Calculated properties

Compound; Symmetry; Case; Method; Remark; Result
cubic Mn2FeSn; F-43m; -; DFT-r2SCAN; doubtful; lowest optical phonon frequency at Γ (imaginary shown as negative) -97.27 cm⁻¹
orthorhombic LuMoN3; Ama2; -; DFT-HSE06; -; lowest optical phonon frequency at Γ (imaginary shown as negative) 74.84 cm⁻¹
orthorhombic HfTaWMo; Cmm2; -; DFT-PBEsol; -; "lowest optical phonon frequency at Γ (imaginary shown as negative) 75.85 cm⁻¹; λep 0.703; electron MFP at 300 K 5.009 nm"
Sc2GeO5; Cmc21; -; DFT-r2SCAN; -; lowest optical phonon frequency at Γ (imaginary shown as negative) 74.32 cm⁻¹
orthorhombic ordered Si0.5Sn0.5; Iba2; -; DFT-PBEsol; -; lowest optical phonon frequency at Γ (imaginary shown as negative) 60.70 cm⁻¹
orthorhombic AgSn2Te3; Immm; +1% uniaxial deformation along [010]; DFT-PBEsol; -; lowest optical phonon frequency at Γ (imaginary shown as negative) 31.43 cm⁻¹
LaFClI; R3m; -0.75% biaxial strain in the (0001) plane; HSE06+D3; -; lowest optical phonon frequency at Γ (imaginary shown as negative) 79.23 cm⁻¹
Mg3Sc2Ru; P4/mmm; -; DFT-r2SCAN; -; lowest optical phonon frequency at Γ (imaginary shown as negative) 99.39 cm⁻¹